formula	system	method	remark	surface-normal component of the infrared intensity per cell [km/mol]
amorphous SiO2 with 4.1 OH per nm²	band of the bend of OH bonded to Si (mixed with the motion of the slab's own bonds; Si-O stretch of OH bonded to Si; the 2nd highest in wavenumber of 3 such; one mode per cell) at the reacting site before the step O-H* + SiMe3(NEt2) → O-SiMe2(NEt2)* + CH4, 1.5 nm² cell	r2SCAN+rVV10	not checked against measurements; one small patch, and a learned potential made the glass; less sure, as it couples to atoms that were held	62